Calculated properties

CdI2-type magnesium iodide (P-3m1, trigonal); r²SCAN+rVV10; net magnetic moment: 0.00 μB/atom